Calculated properties

[PBEsol on r2SCAN geometries] nickel monosilicide (NiSi) (space group Pnma, #62), Sb in solid solution, element-rich limits at μ_i = μ_i(pure element) or where a vacancy formation energy reaches zero, other compounds neglected (remark: not checked against measurements): equilibrium activation energy for diffusion by the interstitial mechanism, relative to its most stable site (Ni-rich limit) = 5.83 eV, equilibrium activation energy for diffusion by the interstitial mechanism, relative to its most stable site (Si-rich limit) = 4.64 eV
[optB86b-vdW on r2SCAN geometries] hafnium carbide (HfC) (space group Fm-3m, #225), In in solid solution, element-rich limits at μ_i = μ_i(pure element) or where a vacancy formation energy reaches zero, other compounds neglected (remark: not checked against measurements): equilibrium activation energy for diffusion by the interstitial mechanism, relative to its most stable site (Hf-rich limit) = 7.86 eV, equilibrium activation energy for diffusion by the interstitial mechanism, relative to its most stable site (C-rich limit) = 8.72 eV
[r²SCAN] hafnium nitride (HfN) (space group Fm-3m, #225), Fe in solid solution, element-rich limits at μ_i = μ_i(pure element) or where a vacancy formation energy reaches zero, other compounds neglected (remark: not checked against measurements): equilibrium activation energy for diffusion by the interstitial mechanism, relative to its most stable site (Hf-rich limit) = 5.31 eV, equilibrium activation energy for diffusion by the interstitial mechanism, relative to its most stable site (N-rich limit) = 6.20 eV
[RPBE on r2SCAN geometries] trinickel silicide (Ni3Si) (space group Pm-3m, #221), W in solid solution, element-rich limits at μ_i = μ_i(pure element) or where a vacancy formation energy reaches zero, other compounds neglected (remark: not checked against measurements): equilibrium activation energy for diffusion by the interstitial mechanism, relative to its most stable site (Ni-rich limit) = 6.02 eV, equilibrium activation energy for diffusion by the interstitial mechanism, relative to its most stable site (Si-rich limit) = 4.80 eV
[RPBE on r2SCAN geometries] Ta4N5 (space group I4/m, #87), Sc in solid solution, element-rich limits at μ_i = μ_i(pure element) or where a vacancy formation energy reaches zero, other compounds neglected (remark: not checked against measurements; this route is in doubt): equilibrium activation energy for diffusion by the interstitial mechanism, relative to its most stable site (Ta-rich limit) = 5.48 eV, equilibrium activation energy for diffusion by the interstitial mechanism, relative to its most stable site (N-rich limit) = 7.24 eV
[RPBE on r2SCAN geometries] zirconium diboride (ZrB2) (space group P6/mmm, #191), Mn in solid solution, element-rich limits at μ_i = μ_i(pure element) or where a vacancy formation energy reaches zero, other compounds neglected (remark: not checked against measurements; may not be converged with the cell's size; this route is in doubt): equilibrium activation energy for diffusion by the interstitial mechanism, relative to its most stable site (Zr-rich limit) = 5.94 eV, equilibrium activation energy for diffusion by the interstitial mechanism, relative to its most stable site (B-rich limit) = 8.93 eV
[r²SCAN] niobium carbide (NbC) (space group Fm-3m, #225), Ir in solid solution, element-rich limits at μ_i = μ_i(pure element) or where a vacancy formation energy reaches zero, other compounds neglected (remark: not checked against measurements; this route is in doubt): equilibrium activation energy for diffusion by the interstitial mechanism, relative to its most stable site (Nb-rich limit) = 6.86 eV, equilibrium activation energy for diffusion by the interstitial mechanism, relative to its most stable site (C-rich limit) = 6.92 eV
[r²SCAN] tantalum nitride (TaN) (space group P-62m, #189), Fe in solid solution, element-rich limits at μ_i = μ_i(pure element) or where a vacancy formation energy reaches zero, other compounds neglected (remark: not checked against measurements; may not be converged with the cell's size; this route is in doubt): equilibrium activation energy for diffusion by the interstitial mechanism, relative to its most stable site (Ta-rich limit) = 5.94 eV, equilibrium activation energy for diffusion by the interstitial mechanism, relative to its most stable site (N-rich limit) = 8.64 eV